First-principles data

We ran Quantum ESPRESSO (PBE, charged gate) on H|Si4|Cl at −2% strain with 16.5×10¹² holes per cm² and found that its applied gate bias is -1.21 V and its capacitive equivalent oxide thickness (CET) is 1.77 nm.
We ran r²SCAN on CN|Si1Ge1Si1|F at −2.1% strain with 17.8×10¹² electrons per cm² and found that its applied gate bias is -1.66 V and its capacitive equivalent oxide thickness (CET) is 1.71 nm.
When H|Si2|F with 10×10¹² holes per cm² is calculated with Quantum ESPRESSO (PBE, charged gate), the applied gate bias is -0.872 V and the capacitive equivalent oxide thickness (CET) is 1.75 nm.
We ran our DFT code (LDA, charged gate) on H|Si1Ge1|F at +1% strain with 18×10¹² holes per cm² and found that its applied gate bias is -1.52 V and its capacitive equivalent oxide thickness (CET) is 1.75 nm.
When Cl|Ge1Si2Ge2|H at −1% strain with 10.5×10¹² electrons per cm² is calculated with r²SCAN, the applied gate bias is -0.0862 V and the capacitive equivalent oxide thickness (CET) is 1.62 nm.
We ran Quantum ESPRESSO (PBE, charged gate) on H|Si2|CH3 at +0.7% strain with 12×10¹² holes per cm² and found that its applied gate bias is -1.23 V and its capacitive equivalent oxide thickness (CET) is 1.72 nm.
We ran Quantum ESPRESSO (PBE, charged gate) on a 1% tensile-strained H–Si$_6$–Cl slab at a sheet hole density of 16.5×10¹² cm⁻² and found that its applied gate bias is -1.52 V and its capacitive equivalent oxide thickness (CET) is 1.81 nm.
When CH3|Ge4|CN with 11.5×10¹² holes per cm² is calculated with Quantum ESPRESSO (PBE, charged gate), the applied gate bias is 0.130 V and the capacitive equivalent oxide thickness (CET) is 1.72 nm.